First-principles data

OH-terminated α-cristobalite SiO₂(101) with 4.9 single Si-OH groups per nm², band of the rock of CH3 bonded to Si (mixed with the antisymmetric Si-C stretch of CH3 bonded to Si; motion of the slab's own bonds; the 3rd highest in wavenumber of 3 such; 2 modes per cell) at the reacting site before the step O-SiMe3* + ZrCp(NMe2)3 → O-Zr(C5H5)(NMe2)2* + SiMe3(NMe2) (earlier: SiMe3(NMe2) binds at O-H and loses NMe2 as HNMe2), cell area 1.6 nm² by rev-vdW-DF2 (remark: such values missed their lab check in r2SCAN+rVV10; less sure, as it couples to atoms that were held) -> harmonic freq. (intensity-weighted avg.) 659 cm^-1
α-Al2O3 [R-3c], C on Al's site next to Y on Al's site, charge +2, spin 1/2, about C1 symmetry, nucleus: Al with 6 O at 1.82 to 2.00 Å, 1.82 Å from the atom with the most spin by DFT-HSE06 -> aluminum-27 nuclear quadrupole coupling eQV_zz/h -4.33 MHz, electric field gradient asymmetry parameter 0.78, net unpaired spin inside the atomic Voronoi polyhedron -0.007 electrons, spin-up minus spin-down s occupation in the atom's PAW sphere -0.003 electrons, atomic p spin population ρp (PAW sphere) -0.004 electrons